First-principles data

According to vdW-DF2, hexagonal SrGa<sub>5</sub>(11-20) (P6/mmm) (film thickness 9.1 Å) has a work function Φ of 3.66 eV. At the optPBE-vdW level, tetragonal YNi<sub>4</sub>Sb<sub>2</sub>(100) (P4<sub>2</sub>/mnm) (film thickness 11.1 Å) (remark: doubtful: the cells may differ in a second way, such as a distortion that only some of them made, so their differences needn't come from the stated change) shows a work function Φ of 4.19 eV. At the HISS level, orthorhombic Co<sub>2</sub>Ni<sub>2</sub>GeSi<sub>3</sub>(110) (Fmm2) (film thickness 6.6 Å) (remark: doubtful) shows a work function Φ of 4.84 eV. At the r2SCAN level, tetragonal Sr<sub>2</sub>TaO<sub>4</sub>(100) (I4/mmm) (film thickness 10.0 Å) shows a work function Φ of 2.79 eV. At the BEEF-vdW level, the (11-20) surface of Ti3AgS6 (R-3) (8.8 Å film) shows a work function Φ of 5.55 eV. According to PBEsol, cubic MgHfNiZn(110) (F-43m) (film thickness 6.7 Å) has a work function Φ of 4.11 eV. At the HSE06 level, monoclinic Sc<sub>2</sub>CrC<sub>2</sub>(001) (C2/m) (film thickness 16.5 Å) shows a work function Φ of 3.18 eV. At the HSE06 level, tetragonal La<sub>2</sub>Mn<sub>2</sub>O<sub>3</sub>Se<sub>2</sub>(100) (I4/mmm) (film thickness 6.0 Å) (remark: not the ground state) shows a work function Φ of 2.90 eV. According to r2SCAN, orthorhombic RhPt<sub>3</sub>In(001) (Cmcm) (film thickness 3.9 Å) has a work function Φ of 5.10 eV. According to r2SCAN, rhombohedral TiTa<sub>2</sub>NbMo<sub>4</sub>(11-20) (R-3m) (film thickness 11.3 Å) has a work function Φ of 4.62 eV. At the r2SCAN level, cubic RuCuZn<sub>2</sub>(110) (Fm-3m) (film thickness 4.2 Å) shows a work function Φ of 4.44 eV. According to LDA, the (010) surface of Ti6CoCu5 (Cmm2) (19.4 Å film) has a work function Φ of 4.45 eV. According to LDA, a (010) film of FeCo<sub>2</sub>B (approximately 10 Å thick, with Pd on the outermost Co sites) has a work function Φ of 4.84 eV. At the r²SCAN+SOC level, tetragonal TaMo(110) (I4/mmm) (film thickness 4.8 Å) shows a work function Φ of 3.65 eV. At the HSE12s+SOC level, monoclinic Hf<sub>2</sub>Zr<sub>2</sub>N<sub>3</sub>(001) (C2/m) (film thickness 10.8 Å) shows a work function Φ of 3.49 eV. According to HSE06, orthorhombic Mg<sub>3</sub>Zn<sub>2</sub>(100) (Immm) (film thickness 4.4 Å) has a work function Φ of 3.61 eV.